Simulation summary

GGA-PBE run on ZrCrSi (No. 62) finished: net moment = 0.00 μB/atom
GGA-PBEsol run on EuLi2Ag3 (Cmmm) finished: net moment = 1.20 μB/atom
HSEsol run on TiScAl2O6 (No. 146) finished: net moment = 0.10 μB/atom
r²SCAN run on SrFe2ZrO6 (No. 123) finished: net moment = 0.51 μB/atom
GGA-PBEsol run on Ni2SeO (No. 123), in the Ni2SO lattice finished: net moment = 0.00 μB/atom
LDA+U run on CrNiF4 (No. 65) (remark: not the ground state) finished: net moment = 1.00 μB/atom
GGA-PBE run on T′-Nd2CuO4 (I4/mmm), -3% biaxial strain in the (001) plane, other dimensions held finished: net moment = 0.81 μB/atom
PBE+U run on ScNi2O4 (No. 2) finished: net moment = 0.14 μB/atom